Computed values

When a (010) slab of beta-silver(I) telluride [P2_1/c] (film thickness 9.1 Å) is calculated with DFT-PBE, the mean nearest-neighbour distance is 2.785 angstrom, the film thickness (nucleus to nucleus) is 8.532 angstrom and the smallest interatomic separation is 2.739 angstrom.
When a nanosheet of trigonal ZrSeTe [P3m1] (2 ML) is calculated with PBE+D3(BJ), the mean nearest-neighbour distance is 2.753 angstrom, the thickness t measured between outermost atomic centres is 9.788 angstrom and the mean interlayer distance is 6.364 angstrom.
We ran DFT (r2SCAN) on a (100) slab of monoclinic ZnCdMgO3 [P2_1/m] (film thickness 16.4 Å) and found that its mean nearest-neighbour distance is 2.103 angstrom, its film thickness (nucleus to nucleus) is 15.55 angstrom and its smallest interatomic separation is 1.911 angstrom.
We ran DFT-PBEsol on a (101) slab of tetragonal Pb4Pt [P4/nbm] (film thickness 4.4 Å) and found that its mean nearest-neighbour distance is 2.763 angstrom, its film thickness (nucleus to nucleus) is 3.532 angstrom and its smallest interatomic separation is 2.740 angstrom.